{"formula": "Al(CH₂CHCH₂)(C₂H₅)(ads) → Al(CH₂CHCH₂)(ads) + C₂H₅(ads) on mixed-terminated (Al/Co) CoAl(110)", "xc": "harmonic transition-state theory on rev-vdW-DF2", "remark": "this method missed its lab check on barriers", "log10 of the rate constant of the forward reaction in s⁻¹ at 200 °C": 2.0, "log10 of the rate constant of the forward reaction in s⁻¹ at 300 °C": 3.8, "log10 of the rate constant of the forward reaction in s⁻¹ at 400 °C": 5.0, "log₁₀(k_−1/s⁻¹), reverse step, per site with θ = 1 for each reacting adsorbate, T = 300 °C": 5.4}
{"formula": "reaction Ti(N(CH3)2)* → Ti(CH3NCH2)* + H* on N/Ti-terminated TiN(100)", "xc": "optB88-vdW//rev-vdW-DF2", "remark": "this method puts whole depositions too far uphill", "reaction energy relative to isolated adsorbed species, without coadsorbate interactions [eV]": 0.59}
{"formula": "amorphous HfO₂ with 6.7 OH per 100 Å² of surface", "case": "reaction O-H* + GaMe3 → O-GaMe2* + CH4 (GaMe3 = trimethylgallium), surface cell area 1.19 nm², p = 10 Pa", "xc": "transition-state theory on ωB97M-V//r²SCAN+rVV10", "remark": "not checked against measurements; one patch of a glass that a learned potential made", "Arrhenius activation energy for desorption of the gaseous product at 250 °C [eV]": 0.12, "log10[k_des(product) (s⁻¹)] at 250 °C": 11.5}
{"formula": "unpassivated Si(100) reconstructed into asymmetric dimers with p(2×2) periodicity", "case": "gain peak (mostly the antisymmetric C-H stretch of CH3 bonded to N; the higher in wavenumber of 2 such) in the infrared difference spectrum (after less before, reacting groups only, field normal to the surface, 20 cm-1 line width) of the step SiMe3(NMe2) → SiMe3* + NMe2*, slab model with a cell area of 1.2 nm²", "xc": "r²SCAN+rVV10", "remark": "the product may have lower forms", "vibrational frequency in the harmonic approximation [cm^-1]": 3083}